Calculated properties

Crystal & Symmetry & System & Method & Result & measured \\
\hline
MgAl2O4 spinel & Fd-3m & - & r2SCAN & frequency of the lowest Γ-point optical mode (negative values denote imaginary frequencies) 270.2 cm-1; orientation-averaged phonon thermal conductivity at 300 K 37.68 W/(m·K); κ_l,avg (300 K, no isotope scattering) 38.17 W/(m·K) & thermal conductivity = 15.1 W/(m K) (spinel, ceramic) \\
SrAs2O6 & C2/m & fixed SrV2O6 cell & r2SCAN+D3(BJ)-ATM & frequency of the lowest Γ-point optical mode (negative values denote imaginary frequencies) 78.96 cm-1; one-third of the trace of the high-frequency dielectric tensor 3.539; n_avg (long-wavelength limit, mean over directions) 1.881 & - \\
MgAs2O6 & P-31m & ε = -2.4% along [11-20], all other strain components zero & SevenNet-l3i5 (machine-learned potential) & frequency of the lowest Γ-point optical mode (negative values denote imaginary frequencies) 170.6 cm-1 & - \\
ZrSn2S2Se4 & P3m1 & -1.2% [0001] uniaxial strain & MACE-MPA-0+D3(BJ) (machine-learned potential) & frequency of the lowest Γ-point optical mode (negative values denote imaginary frequencies) 18.97 cm-1 & - \\
IBr3 & P-1 & at 2 GPa & rVV10 & frequency of the lowest Γ-point optical mode (negative values denote imaginary frequencies) 43.21 cm-1 & - \\
Zr2TiS3H3Br3 & Cm & - & MACE-MPA-0+D3(BJ) (machine-learned potential) & frequency of the lowest Γ-point optical mode (negative values denote imaginary frequencies) 113.5 cm-1 & - \\
RuRhNiAl3 & P4mm & - & SevenNet-l3i5 (machine-learned potential) & frequency of the lowest Γ-point optical mode (negative values denote imaginary frequencies) 90.15 cm-1 & - \\
IrRuCuAl & F-43m & - & MACE-MPA-0 (machine-learned potential) & frequency of the lowest Γ-point optical mode (negative values denote imaginary frequencies) 126.0 cm-1 & - \\